First-principles data

orthorhombic CuAlO(AsO4) (space group Pnma, orthorhombic) / r2SCAN+U / K_0 115 GPa